First-principles data

At the HSE06 hybrid DFT level, FeIn$_5$Zr$_6$ (space group Immm) shows a density of states N(E) averaged over approximately E$_F$ ± 0.4 eV of 0.535 states/eV per atom, a degree of spin polarisation around E$_F$ of 15.46 % and a largest single-site spin moment (m$_{max}$) of 3.065 μB.

At the DFT (PBEsol) level, CaFeRaS$_6$Sr (space group F$\bar{4}$3m) (collinear AFM, moments changing sign from one (001) plane to the next) shows a density of states N(E) averaged over approximately E$_F$ ± 0.4 eV of 0.821 states/eV per atom, a largest single-site spin moment (m$_{max}$) of 2.007 μB and an energy relative to the ferromagnetically initialized state of 35.20 meV per Fe atom.

According to r2SCAN+D3(BJ), Mo$_2$NbS$_8$Sn (space group Amm2) has a density of states N(E) averaged over approximately E$_F$ ± 0.4 eV of 0.374 states/eV per atom.

At the r2SCAN meta-GGA level, La$_3$O$_7$Pt$_2$ (space group I4/mmm) shows a density of states N(E) averaged over approximately E$_F$ ± 0.4 eV of 0.116 states/eV per atom.

According to HSE06 hybrid DFT, Ir$_{13}$Mn$_3$ (space group Amm2) (remark: not the ground state) has a density of states N(E) averaged over approximately E$_F$ ± 0.4 eV of 0.622 states/eV per atom, a degree of spin polarisation around E$_F$ of 16.70 % and a largest single-site spin moment (m$_{max}$) of 4.138 μB.

At the vdW-DF level, CHfN$_2$Ti$_3$ (space group P1) shows a density of states N(E) averaged over approximately E$_F$ ± 0.4 eV of 0.370 states/eV per atom.

According to DFT-LDA, Mn2CAs2O2 (space group C2/m) has a density of states N(E) averaged over approximately E$_F$ ± 0.4 eV of 0.285 states/eV per atom and a largest single-site spin moment (m$_{max}$) of 4.077 μB.

At the rMS-RPBEl level, Ba$_3$Nb$_2$O$_9$Ti (space group P$\bar{3}$m1) (at 10 gigapascals) shows a density of states N(E) averaged over approximately E$_F$ ± 0.4 eV of 0.219 states/eV per atom.

At the DFT (PBEsol) level, AlAu$_8$Zn$_2$ (space group C2/m) shows a density of states N(E) averaged over approximately E$_F$ ± 0.4 eV of 0.269 states/eV per atom.

At the r2SCAN+rVV10 level, Pt$_4$S$_7$Se$_3$Ta (space group P3m1) (sheared by +6.75% between the [1$\bar{1}$00] and [0001] axes) shows a density of states N(E) averaged over approximately E$_F$ ± 0.4 eV of 0.208 states/eV per atom.

At the DFT-LDA level, GeNi$_3$Si$_2$ (space group Pmm2) shows a density of states N(E) averaged over approximately E$_F$ ± 0.4 eV of 0.302 states/eV per atom.

At the DFT (PBEsol) level, CoPd$_4$ (space group I4/m) (without spin polarization) shows a density of states N(E) averaged over approximately E$_F$ ± 0.4 eV of 2.031 states/eV per atom.

At the r2SCAN+rVV10 level, CoFe$_3$Ni$_8$ (space group Cmmm) ((001)-plane biaxial strain: +1%) shows a density of states N(E) averaged over approximately E$_F$ ± 0.4 eV of 0.527 states/eV per atom, a degree of spin polarisation around E$_F$ of -47.26 % and a largest single-site spin moment (m$_{max}$) of 3.131 μB.

According to WC, AlCo$_2$Mn (space group Pm$\bar{3}$m) (remark: doubtful: the average over energy may be far from the value at the Fermi level itself, and can even change the other way) has a density of states N(E) averaged over approximately E$_F$ ± 0.4 eV of 0.763 states/eV per atom.

At the DFT (PBEsol) level, ordered Au$_2$Al$_{0.5}$Ga$_{0.5}$ (space group Pmc2$_1$) shows a density of states N(E) averaged over approximately E$_F$ ± 0.4 eV of 0.234 states/eV per atom.

At the optB88-vdW level, Zn2SbTi3O8 (space group R-3m) shows a density of states N(E) averaged over approximately E$_F$ ± 0.4 eV of 0.369 states/eV per atom.

According to r2SCAN meta-GGA, OTi$_6$ (space group P$\bar{3}$1c) ((10$\bar{1}$0)-plane biaxial strain: +3.6%) has a density of states N(E) averaged over approximately E$_F$ ± 0.4 eV of 0.828 states/eV per atom, an E$_{strained}$ − E$_{unstrained}$ of 22.98 meV per atom and an average in-plane stress (tensile positive) of 7.198 GPa.

According to DFT (PBEsol), HfN$_3$Ti$_2$ (space group C2/m) ((010)-plane biaxial strain: -1%) has a density of states N(E) averaged over approximately E$_F$ ± 0.4 eV of 0.379 states/eV per atom, an E$_{strained}$ − E$_{unstrained}$ of 4.492 meV per atom and an average in-plane stress (tensile positive) of -7.201 GPa.

According to DFT (PBEsol), Cu$_4$HfSi$_4$Ti$_2$ (space group Imm2) ((010)-plane biaxial strain: +1%) has a density of states N(E) averaged over approximately E$_F$ ± 0.4 eV of 0.508 states/eV per atom, an E$_{strained}$ − E$_{unstrained}$ of 1.927 meV per atom and an average in-plane stress (tensile positive) of 2.841 GPa.

According to AM05, BMn$_2$ (space group Fddd) (sheared by +2.4% between the [001] and [100] axes) has a density of states N(E) averaged over approximately E$_F$ ± 0.4 eV of 0.971 states/eV per atom.

At the rev-vdW-DF2 level, Al$_2$In$_4$N$_5$Sb (space group P3m1) shows a density of states N(E) averaged over approximately E$_F$ ± 0.4 eV of 0.158 states/eV per atom.

According to DFT-LDA, Co3BiO8 (space group R-3m) (at 20 GPa) has a density of states N(E) averaged over approximately E$_F$ ± 0.4 eV of 0.742 states/eV per atom, a degree of spin polarisation around E$_F$ of -57.28 % and a largest single-site spin moment (m$_{max}$) of 0.517 μB.

At the optB86b-vdW level, C$_6$Nb$_3$Ti$_2$W (space group P$\bar{3}$m1) shows a density of states N(E) averaged over approximately E$_F$ ± 0.4 eV of 0.363 states/eV per atom.

At the HSE06 hybrid DFT level, N$_5$OV$_6$ (space group I4/mmm) shows a density of states N(E) averaged over approximately E$_F$ ± 0.4 eV of 0.450 states/eV per atom.